- YNiB4 (I4/mmm), neutral Ni vacancy, 24-atom cell, from the pure elements: HSE (remark: doubtful: it includes the strain energy of another functional's geometry) ΔEf 2.90 eV
- trigonal Cu4NaSe2S2 (P3m1, trigonal): GGA-PBEsol (remark: doubtful: the cell and its end members may not have kept one structure) mixing enthalpy with respect to P-3m1 NaCu4S4 and P-3m1 NaCu4Se4 12.59 meV/atom
- TiIrAl2 (I-4m2), (100) surface, 11.7 Å film: r²SCAN E_surf 1.95 J m⁻²
- tetragonal Sc2La2Ge2N (I4/mmm, tetragonal): HSE electronic DOS in a window of about ±0.2 eV centered on the Fermi energy 0.606 states/eV per atom